Simulation summary

- bare W(110), ordered monolayer of the thiol C8H18S (R-SH → RS* + ½ H2, R = octyl), 4.04 molecules per nm², 2 per cell: rev-vdW-DF2 (remark: this kind of calculation missed its lab check; such changes were mostly too negative) coating-induced work function change -2.04 eV
- pristine Cu(111), ordered monolayer of the alcohol C8H18O (R-OH → RO* + ½ H2, R = octyl), 5.21 molecules per nm², 2 per cell: r2SCAN+rVV10 on rev-vdW-DF2 geometries (remark: this kind of calculation missed its lab check; such changes were mostly too negative) coating-induced work function change -1.54 eV
- hydroxylated α-quartz SiO<sub>2</sub>(0001) (9.7 geminal silanols/nm²), ordered monolayer of the silanetriol C6H8O3Si (O-H* + R-Si(OH)3 → O-Si(OH)2R* + H2O, R = phenyl), 3.25 molecules per nm², 2 per cell: r2SCAN+rVV10 on rev-vdW-DF2 geometries (remark: this kind of calculation missed its lab check; such changes were mostly too negative; the silanes aren't cross-linked) vacuum level shift ΔE<sub>vac</sub> on coating, excluding band bending -1.49 eV
- clean monoclinic WO<sub>3</sub>(001), ordered monolayer of the thiol C11H24S (R-SH → RS* + H*, R = undecyl, H* on a surface anion), 1.84 molecules per nm², 1 per cell: BEEF-vdW on rev-vdW-DF2 geometries (remark: this kind of calculation missed its lab check; such changes were mostly too negative; protons moved, so the layer isn't quite the equation's product) vacuum level shift ΔE<sub>vac</sub> on coating, excluding band bending -1.15 eV
- adsorbate-free α-Al<sub>2</sub>O<sub>3</sub>(0001), ordered monolayer of the phosphonic acid C10H6F17O3P (R-PO(OH)2 → RPO3H* + H*, R = 1H,1H,2H,2H-perfluorodecyl, H* on a surface anion), 2.04 molecules per nm², 2 per cell: BEEF-vdW on rev-vdW-DF2 geometries (remark: this kind of calculation missed its lab check; such changes were mostly too negative; protons moved, so the layer isn't quite the equation's product; includes a rearrangement of the surface) vacuum level shift ΔE<sub>vac</sub> on coating, excluding band bending 0.27 eV
- clean monoclinic HfO<sub>2</sub>(-111), ordered monolayer of the amine C12H27N (R-NH2 → RNH2*, R = dodecyl), 4.58 molecules per nm², 2 per cell: optB88-vdW on rev-vdW-DF2 geometries (remark: this kind of calculation missed its lab check; such changes were mostly too negative) vacuum level shift ΔE<sub>vac</sub> on coating, excluding band bending -2.73 eV
- pristine Mo(110), ordered monolayer of the phosphonic acid C12H27O3P (R-PO(OH)2 → RPO3* + H2, R = dodecyl), 4.77 molecules per nm², 1 per cell: BEEF-vdW on rev-vdW-DF2 geometries (remark: this kind of calculation missed its lab check; such changes were mostly too negative) coating-induced work function change -1.11 eV
- bare anatase TiO2(101), ordered monolayer of the phosphonic acid C12H11O3P (R-PO(OH)2 → RPO3H* + H*, R = biphenyl-4-yl, H* on a surface anion), 5.17 molecules per nm², 2 per cell: BEEF-vdW on rev-vdW-DF2 geometries (remark: this kind of calculation missed its lab check; such changes were mostly too negative; not every molecule is bonded to the surface; protons moved, so the layer isn't quite the equation's product) vacuum level shift ΔE<sub>vac</sub> on coating, excluding band bending -1.72 eV